Computed values

r2SCAN gives a Hf substitutional on Ti (site 2 of 4) in C1 Cr1 N4 Ti4 in R3m (1-in-16 replacement) a near-Fermi-level density of states (DOS, window half-width ≈ 0.4 eV) of 0.319 states/eV per atom, a near-EF spin polarization of -2.39 %, a net magnetic moment of the simulation cell (spin only) of 10.39 Bohr magnetons and a max. atomic spin moment ms of 2.458 Bohr magnetons.
r2SCAN+SOC predicts that a Ta substitutional on Nb in Mo4 Nb3 in R-3 (with 16.7% tantalum) has a near-Fermi-level density of states (DOS, window half-width ≈ 0.4 eV) of 0.594 states/eV per atom.
vdW-DF3-opt1 gives a neutral Ti-on-Ta antisite in Hf2 N1 Ta1 Ti1 in P4/mmm (30-atom supercell) a near-Fermi-level density of states (DOS, window half-width ≈ 0.4 eV) of 0.808 states/eV per atom.
PBEsol gives a Pd substitutional on Au (site 1 of 3) in Au5 Ni3 in Cmmm (1-in-20 replacement) a near-Fermi-level density of states (DOS, window half-width ≈ 0.4 eV) of 1.387 states/eV per atom, a near-EF spin polarization of -21.68 %, a net magnetic moment of the simulation cell (spin only) of 2.53 Bohr magnetons and a max. atomic spin moment ms of 0.243 Bohr magnetons.
rVV10 gives a neutral vacant S site (site 7 of 10) in Mo4 S10 Ta1 in Cm (30-atom supercell) a near-Fermi-level density of states (DOS, window half-width ≈ 0.4 eV) of 0.247 states/eV per atom.
HSE06 predicts that Ba1 S3 Sc2 in P-3m1 has a near-Fermi-level density of states (DOS, window half-width ≈ 0.4 eV) of 0.376 states/eV per atom.
r2SCAN predicts that a Pb substitutional on As in filled skutterudite LaRu4As12 (1-in-24 replacement) has a near-Fermi-level density of states (DOS, window half-width ≈ 0.4 eV) of 0.365 states/eV per atom.
LDA gives La substituting for W in WAl5 in P6322 (1 in 8) a near-Fermi-level density of states (DOS, window half-width ≈ 0.4 eV) of 0.310 states/eV per atom.
r2SCAN predicts that an In substitutional on Sn in Mn1 O4 Sn1 Zn1 in Imma (1-in-4 replacement) has a near-Fermi-level density of states (DOS, window half-width ≈ 0.4 eV) of 0.179 states/eV per atom, a net magnetic moment of the simulation cell (spin only) of 0.015 Bohr magnetons and a max. atomic spin moment ms of 4.306 Bohr magnetons.
r2SCAN+SOC gives Al2 Cu1 Ir1 in Cmme a near-Fermi-level density of states (DOS, window half-width ≈ 0.4 eV) of 0.088 states/eV per atom.
v2-sregTM predicts that a C substitutional on N in Au1 N1 Rh1 Sr2 in P4/mmm (1-in-6 replacement) has a near-Fermi-level density of states (DOS, window half-width ≈ 0.4 eV) of 0.390 states/eV per atom.
r2SCAN predicts that ScAuGa in P-6m2 has a near-Fermi-level density of states (DOS, window half-width ≈ 0.4 eV) of 0.447 states/eV per atom.